Q: What does DFT-r2SCAN give for monoclinic Ca3La2Ir3O14 (C2/m)?
A: The average Ca Bader charge is 1.61 e, the average La Bader charge is 2.16 e, the average Ir Bader charge is 2.16 e and the average O Bader charge is -1.12 e.

Q: What does DFT-r2SCAN give for hexagonal YMg2Cu3 (P63/mmc)?
A: The resistivity–mean free path product along the worst axis is 14.4 ×10⁻¹⁶ Ω m².

Q: What does DFT-r2SCAN give for rhombohedral Sc3Pt4In (R-3m)?
A: The volume per atom is 18 A^3/atom.

Q: What does r2SCAN+rVV10 give for C5H4Cl2Cu3N3 (P21/m)?
A: The me* at 27° from [10−1] is 1.8 m_0, the me* at 9° from [101] is 3.5 m_0 and the electron effective mass along [010] is 12 m_0.

Task: estimate the DFT-r2SCAN result for Ni3Mn3S8 (R-3m).
Answer: K0 74 GPa

Q: What does DFT-r2SCAN give for triclinic Sr2WN3 (P-1)?
A: The K0 is 88 GPa.

Task: estimate the DFT-r2SCAN result for orthorhombic La2CoB10 (Pbam).
Answer: reflectivity (450 nm) 37 %, reflectivity (550 nm) 38 %, reflectivity (633 nm) 38 % and reflectivity (650 nm) 39 %

Q: What does DFT-r2SCAN give for orthorhombic CaInSn4 (Cmmm)?
A: The number of electrons in occupied 5p states per Sn atom is 2.5 and the band center ε_5p − EF of occupied Sn states is -3.05 eV.